DFT results

Calculations on neutral interstitial hydrogen in Co$_3$Ti$_7$ (P6$_3$mc) (supercell of 40 atoms) with HSE yield a density of states within about 0.4 eV of the Fermi level of 0.791 states/eV per atom.
Calculations on a (100)-oriented surface of InPdZr$_6$ (I4/mmm) (4.4-Å-thick slab) with GGA-PBEsol yield a surface energy of 1.56 J/m2.
Calculations on C$_2$Fe$_5$V (P2$_1$) with SevenNet-0 (machine-learned potential) yield a formation energy of -0.15 eV/atom.
With GGA-PBEsol, we obtain for Sc4Si3GeO14 (R-3m) a hole mass (harmonic mean over directions) of 1.466 m_e, a median energy of the optical transitions of 8.569 eV and an energy of mixing from Sc2Si2O7 and Sc2Ge2O7 in the Fd-3m structure of 1.780 meV/atom.